First-principles data

Formula; Symmetry; Case; Functional; DOS near EF (about ±0.2 eV) [states/eV per atom]
Lu3NiGa2Ge3; P-62m; -; r2SCAN; 0.451
LaCdIn2Al4; P4/mmm; +1.5% uniaxial strain along [110]; HSE12s; 0.316